Calculated properties

## NbOI2-type TaOF2 monolayer, relaxed from a polar initial structure
DFT (LDA) results
remark: the same calculation in r2SCAN+rVV10 missed its lab check; rough, as the gap is nearly or fully closed; it has no polar well
δM along the M–O chain axis: 0.000 angstrom